{"compound": "GeSi3O8", "space_group": "P3, No. 143", "method": "SevenNet-l3i5 (machine-learned potential)", "atomic volume [Å3/atom]": 16.7}
{"compound": "Sn3S2Se", "space_group": "P-3m1, No. 164", "method": "DFT-PBEsol", "atomic volume [Å3/atom]": 24.5}
{"compound": "delafossite copper tantalum nitride", "system": "-1.2% (0001) biaxial strain", "method": "DFT-PBEsol", "E_strained − E_unstrained [meV atom⁻¹]": 5.134, "average of the two in-plane principal stresses (tension taken as positive) [GPa]": -5.011}
{"compound": "Na6PBi", "space_group": "P-6m2, No. 187", "method": "WC", "remark": "without LO-TO splitting", "highest optical phonon frequency at Γ [cm^-1]": 216}